Computed values

B–O bond cleavage in B(OH)2-OSi(OH)3 (a borosilicate glass cluster model) by H3PO4 in aqueous solution, 4 further explicit waters, etchant at 1 mol/L, associative path by ωB97M-V/C-PCM//B3LYP-D4 (remark: this method missed its lab check; the change with temperature is unreliable) => log10 of the Eyring rate constant per bond (s⁻¹) at 80 °C and 1 M etchant 2.8, log10 of the Eyring rate constant per bond (s⁻¹) at 160 °C and 1 M etchant 2.6
dissociation of adsorbed AlHCl2 into AlHCl* and Cl* on Al-terminated NiAl(100) by RPBE//rev-vdW-DF2 => forward activation barrier from the adsorbed reactant 0.16 eV, transition-state energy relative to the gas-phase reactant -1.63 eV
bilayer of α-In2Se3-type Ga2Te3 (fourfold side up) on α-In2Se3-type Ga2Te3 (fourfold side down) in AbBcA AbCcA stacking, sites lettered from the bottom, anions in capitals by optB86b-vdW (remark: not checked against measurements; rough, as the gap is nearly or fully closed; a layer's own planes slip at some shifts, so it may keep its form only by symmetry; a layer's own planes begin to slip between the stable stackings; sensitive to the choice of valence shells) => relative energy with respect to AbBcA BcAaB stacking 141.49 meV per unit cell
thermal ALD of Rh on the Rh(100) surface from alternating pulses of [RhCl(PF3)2]2 and N2H4, doses: 10 Pa for 2 s then 100 Pa for 10 s, with 5 s purges by a mean-field microkinetic model on RPBE//rev-vdW-DF2 (worse than guessing on published processes) (remark: this model missed its lab check) => T_low of the atomic layer deposition window, scanned from 50 to 400 °C 150 °C, maximum ALD window temperature in a 50–400 °C scan 350 °C
aqueous cleavage of the Si-O bond of Si(C(CH3)3)(CH3)2-OSiH3 (a cluster model of a silylated oxide or low-k film) by F⁻, 3 further explicit waters, etchant at 1 mol/L, associative path by PBE0-D3(BJ)/SMD//B3LYP-D4 (remark: this method missed its lab check) => ΔG‡ at 25 °C (maximum rise in G from the reactants or any prior minimum) 116.1 kJ mol⁻¹, log10 of the Eyring rate constant per bond (s⁻¹) at 25 °C and 1 M etchant -7.6
α-Al2O3, La_Al–C_Al pair, charge 0, C1 symmetry, local vibrational mode: the 3rd highest of 3, mainly a stretch of O-C by HSE06 at r2SCAN's lattice (remark: its lab check passed, but had no case like this) => harm. freq. 1000 cm-1
the reaction HCl* → Cl* + H* on Al/Co-terminated CoAl(110) precovered with 7.7 Cl per nm², 0.91 nm² cell by harmonic transition-state theory on optB88-vdW//rev-vdW-DF2 (remark: the same calculation in rev-vdW-DF2 missed its lab check on clean surfaces' barriers; any barrier to entering the layer is left out; the saddle is mainly another motion than the bond's breaking) => log10 of the reactive sticking probability at 300 °C, assuming no blocking by the layer -2.2
amorphous mixed oxide of indium, gallium and zinc in the atomic proportions 1:3:6, O atom (bonded to 4 Zn; 2.71 Å from the defect) at an O vacancy holding two H (charge +2; as one H on metal and a hydroxyl; the missing O was bonded to 3 In and 1 Zn; nearest metals In at 2.2 Å, In at 2.4 Å, Zn at 2.5 Å, In at 3.1 Å and In at 3.2 Å) by HSE06 on r2SCAN geometries (remark: such values missed their lab check; a learned potential made the glass) => nuclear quadrupole coupling constant C_Q of ¹⁷O 2.38 MHz
rock-salt TiN, pair made of a Ti vacancy and a substitutional vanadium impurity at the Ti site, in the lowest form on its migration path by GGA-PBEsol (remark: a rival form or path lies close; not checked against measurements) => relaxation volume -4.8 Å3
SiHCl2 adsorbed on Si-terminated C54-TiSi2(111) precovered with 3.9 (Cp) per nm², 1.82 nm² cell by optB88-vdW//rev-vdW-DF2 (remark: the same calculation in rev-vdW-DF2 missed its lab check on clean surfaces; the layer has a lower arrangement that the search missed) => formation energy w.r.t. HCl(g) + SiH4(g) + H2(g) -1.54 eV
amorphous mixed oxide of indium, gallium and zinc in the atomic proportions 1:4:1, O atom (bonded to 1 In, 1 Ga and 1 Zn; 3.01 Å from the defect) at an O vacancy holding one H (charge -1; as H on metal; the missing O was bonded to 3 Ga and 1 Zn; nearest metals Ga at 1.5 Å, Ga at 1.8 Å, Zn at 2.2 Å, Ga at 2.4 Å and Zn at 3.4 Å) by r²SCAN (remark: such values missed their lab check; a learned potential made the glass; it may ionize in a larger cell; metals trap two of the electrons, and in HSE06 such forms are almost never as stable as charge +1) => nuclear quadrupole coupling constant C_Q of ¹⁷O 5.24 MHz, EFG asymmetry parameter η 0.45
NbC (space group Fm-3m), Au_C, rich limits set by the pure elements or spontaneous vacancies, ignoring other compounds by r²SCAN (remark: not checked against measurements) => Au impurity formation energy in the Nb-rich limit, referenced to bulk Au 4.26 eV, Au impurity formation energy in the C-rich limit, referenced to bulk Au 4.32 eV
a-InGaZnO4 surface at a coverage of 6.9 OH/nm², band of the O-H stretch of weakly hydrogen-bonded OH bonded to two Zn (one mode per cell) at the reacting site after the step O-AlCl2* + H2O → O-AlCl(OH)* + HCl (earlier: AlCl3 monomer binds at O-H and loses Cl as HCl), 1.2 nm² cell by r2SCAN+rVV10 (remark: one small patch, and a learned potential made the glass; the product may have lower forms) => average interatomic distance in the bonds that stretch 0.966 Å, H···O hydrogen bond distance 2.30 Å
W(110), with half a layer of O in threefold hollows (2×1), after adsorbing 14.2 F per nm², 1.13 nm² cell by rev-vdW-DF2//r2SCAN+rVV10 (remark: a rebuilt layer, which a real surface needn't reach; r2SCAN+rVV10 missed its lab check on level shifts) => vacuum level relative to the Fermi level 6.39 eV, ΔΦ relative to the unmodified surface 1.13 eV
the first transition state in the aqueous cleavage of the Si-Si bond of Si(OH)3-Si(OH)3 (a cluster model of silicon) by HF2⁻, 3 further explicit waters, etchant at 1 mol/L, associative path; at this point: Si-F forms by ωB97M-V/SMD//B3LYP-D4 => Si-Si Wiberg bond order (bond to the leaving group) 0.80, IAO charge on the central Si atom 1.42 e, leaving Si atom charge (IAO) 1.46 e, Si-F Wiberg bond order (forming bond) 0.17
a-In-Ga-O (cation ratio In:Ga = 1:5), Ga atom (bonded to 4 O at 1.81 to 1.90 Å) (the higher in coupling of 2 such), defect-free, quenched sample 3 by HSE06 on r2SCAN geometries (remark: such values missed their lab check; a learned potential made the glass; the sign means little, as η is near 1) => NQCC C_Q for Ga-71 -17.8 MHz